formula	space group	functional	compression modulus [GPa]
Na2KCsS2	P4mm	PET-OMat-S (machine-learned potential)	21
SrBa2Cl6	P-62m	PBEsol	40
ordered Cs0.75K0.25I	Cmmm	LDA	19
Zn3MgSe3Te	Pmm2	PET-OMAD-S (machine-learned potential)	54